Simulation summary

When a substitutional chromium dopant in cubic diamond (carbon) (charge -1, 1 unpaired electron, no free-carrier scattering, 1e20 defects/cm³) is calculated with HSE06 (partly with r2SCAN force constants) + T-matrix and Boltzmann transport (remark: the same calculation in r2SCAN missed its lab check on dopants that give free carriers; leaves out scattering by the defect's spin or reorientation; rough, as its electronic state depends on the k-points), the LTC at 300 K with the defect modelled solely by its mass difference ΔM is 778 W/(m K) and the κ_lat at 300 K with the defect modeled as a pure force-constant perturbation is 915 W/(m K).
We ran PBEsol (partly with r2SCAN force constants) + T-matrix and Boltzmann transport on a palladium dopant on a gallium site in monoclinic gallium oxide (octahedral Ga site, charge +1, no free-carrier scattering, averaged over directions) (remark: the same calculation in r2SCAN missed its lab check on dopants that give free carriers; the defect's scattering is probably a little low) and found that its κ_ph (T = 300 K, n_def = 1 × 10¹⁷ cm⁻³) is 17.0 W/(m K), its κ_ph (T = 300 K, n_def = 1 × 10¹⁸ cm⁻³) is 17.0 W/(m K), its lattice thermal conductivity at 300 K for a defect concentration of 1 × 10¹⁹ cm⁻³ is 16.9 W/(m K), its lattice thermal conductivity κ_L (300 K, 1e20 defects/cm³) is 16.0 W/(m K) and its 300 K lattice thermal conductivity at a defect density of 1E21 cm-3 is 11.7 W/(m K).
We ran PBEsol (partly with r2SCAN force constants) + T-matrix and Boltzmann transport on Gd on In's site in ZnInGaO4 in R3m (ordered model, neutral, 1e20 defects/cm³, averaged over directions) (remark: the same calculation in r2SCAN missed its lab check; the real, disordered material conducts heat much less well) and found that its LTC at 300 K with the defect modelled solely by its mass difference ΔM is 22.0 W/(m K) and its κ_lat at 300 K with the defect modeled as a pure force-constant perturbation is 21.9 W/(m K).
We ran PBEsol (partly with r2SCAN force constants) + T-matrix and Boltzmann transport on Zr on In's site in wurtzite InN in P63mc (charge +1, no free-carrier scattering, averaged over directions) (remark: the same calculation in r2SCAN missed its lab check on dopants that give free carriers; the defect's scattering is probably a little low; the host's gap nearly or wholly closes in this functional) and found that its κ_ph (T = 300 K, n_def = 1 × 10¹⁷ cm⁻³) is 112 W/(m K), its κ_ph (T = 300 K, n_def = 1 × 10¹⁸ cm⁻³) is 111 W/(m K), its lattice thermal conductivity at 300 K for a defect concentration of 1 × 10¹⁹ cm⁻³ is 105 W/(m K), its lattice thermal conductivity κ_L (300 K, 1e20 defects/cm³) is 79.8 W/(m K) and its 300 K lattice thermal conductivity at a defect density of 1E21 cm-3 is 39.1 W/(m K).
We ran r2SCAN + T-matrix and Boltzmann transport on an arsenic interstitial in w-aluminum nitride (neutral, 1 unpaired electron, 1e20 defects/cm³, averaged over directions) (remark: this method missed its lab check; leaves out scattering by the defect's spin or reorientation) and found that its LTC at 300 K with the defect modelled as massless and altering only the interatomic force constants is 135 W/(m K).
We ran r2SCAN + T-matrix and Boltzmann transport on a copper dopant on a silicon site in 4H-silicon carbide (4H polytype, hexagonal (h) Si site, charge -2, 1 unpaired electron, no free-carrier scattering, 1e20 defects/cm³, averaged over directions) (remark: this method missed its lab check on dopants that give free carriers; leaves out scattering by the defect's spin or reorientation; rough, as its electronic state depends on the k-points; sensitive to a small gap between the defect's levels) and found that its LTC at 300 K with the defect modelled solely by its mass difference ΔM is 254 W/(m K).
When H on O's site in α-Al2O3 in R-3c (charge -2, 1 unpaired electron, H relaxed off the site, like an interstitial beside a vacancy, no free-carrier scattering, 1e20 defects/cm³, averaged over directions) is calculated with HSE06 (partly with r2SCAN force constants) + T-matrix and Boltzmann transport (remark: the same calculation in r2SCAN missed its lab check on dopants that give free carriers; leaves out scattering by the defect's spin or reorientation), the LTC at 300 K with the defect modelled solely by its mass difference ΔM is 37.0 W/(m K).